DFT results

1. orthorhombic CaMgAsI in Pmm2: DFT-PBEsol ρ_calc 3.091 g/cm³, ⟨d_NN⟩ 2.719 Å, a-axis lattice constant 4.498 Å, b-axis lattice constant 4.709 Å, cell length c 6.751 Å, average nearest-neighbor distance at the 2-coordinate Mg site 2.517 Å
2. rhombohedral NaKNb₂O₆ in R3: DFT-PBEsol ρ_calc 4.542 g/cm³, ⟨d_NN⟩ 2.050 Å, a-axis lattice constant 5.613 Å, cell length c 13.82 Å, average nearest-neighbor distance at the 6-coordinate K site 2.743 Å; vs observed: K0.5Na0.5NbO3 (alloy, monoclinic perovskite): density 4.54 g/cm³ (ceramic, X-ray density, X-ray diffraction)